Q: What does DD-PBE0 on HSE06 geometries give for the Y_{Ge}-Y_{Ge} complex in alpha-quartz GeO2 (P3121) (charge -1, spin 1/2, about C1 symmetry, nucleus: Ge with 5 O at 1.78 to 1.93 Å, 1.81 Å from the atom with the most spin) (remark: this charge is never the stable one)?
A: The nuclear quadrupole coupling constant CQ of ⁷³Ge is 34.3 MHz and the spin density integrated over the atom's Voronoi cell is -0.015 electrons.